Calculated properties

* cubic GaAs, H_i-Mg_Ga associate, net charge -1, electron spin 1/2, roughly Cs local symmetry: PBEsol on HSE06 geometries (remark: this charge is never the stable one; not fully relaxed) net spin on all the As atoms 0.39 electrons, net spin on all the Ga atoms 0.41 electrons, net spin on all the H atoms 0.17 electrons, net spin on all the Mg atoms 0.02 electrons